Simulation summary

We ran GAM on the (010) surface of Mn2TiS4 in Cm (8.0 Å film) (remark: doubtful) and found that its E_vac − EF is 4.96 eV.
We ran DFT-PBEsol on the (010) surface of MnNi5 in Cmmm (10.5 Å film) and found that its E_vac − EF is 4.92 eV.
We ran WC on a (110)-oriented surface of Rh4PtAl5 in P4/mmm (6.2 Å thick film) and found that its E_vac − EF is 4.74 eV.
When a (100)-oriented surface of Cu2InSn in Pmmn (8.2 Å thick film) is calculated with DFT (LDA), the E_vac − EF is 4.47 eV.
We ran HLE17 on a (100)-oriented film of NiAl2 (~8 Å thick ({100} of the parent tetragonal lattice), outermost Al replaced by Si) and found that its E_vac − EF is 5.40 eV.
When a (100)-oriented surface of ZrPd2Au in I4/mmm (4.0 Å thick film) is calculated with DFT-PBEsol, the E_vac − EF is 4.62 eV.
When N substituting for S in a sheet of TaS2 (12.5% N) is calculated with r²SCAN+SOC (remark: doubtful), the E_vac − EF is 5.11 eV.
When the (10-10) surface of BaIrRh2In4 in R-3m (3.9 Å film) is calculated with DFT (LDA), the E_vac − EF is 3.77 eV.
When the (10-10) surface of Hf2NbC3 in P-3m1 (11.1 Å film) is calculated with hybrid DFT (HSE06), the E_vac − EF is 3.80 eV.
When the (010) surface of Fe5Sn in C2/m (8.2 Å film) is calculated with HSE12s, the E_vac − EF is 4.25 eV.
We ran DFT (r2SCAN) on a (10-10)-oriented film of Y3NiIn5 (~13 Å thick, indexed on the ordered crystal's axes, outermost In replaced by Cd) and found that its E_vac − EF is 3.45 eV.
In the lab, Ir (phase not stated) shows a work function of 5.4 eV (value at 0 K, vacuum thermionic emission). When a (0001)-oriented surface of iridium in R-3m (13.3 Å thick film) is calculated with HISS, the E_vac − EF is 5.45 eV.